interstitial H near the interface of amorphous Al2O3 on bixbyite In2O3(001) (7.3 Å into the bixbyite In2O3 from interface 1, bonded to 1 O at charge +1, bonded to 2 In at charge -1) was studied in HSE06 (remark: one site in one model; a metastable level; this method missed its lab check; includes rebonding), where its vertical level above valence band of bixbyite In2O3 (charge 0 to -1) equals 3.31 eV, its lattice relaxation energy following the vertical 0 → -1 transition equals 1.05 eV, its vertical level above valence band of bixbyite In2O3 (charge -1 to 0) equals 1.13 eV, its lattice relaxation energy following the vertical -1 → 0 transition equals 1.13 eV and its ΔQ = (Σ mi ΔR_i²)^½ between charge states 0 and -1 equals 4.0 amu^½ Å.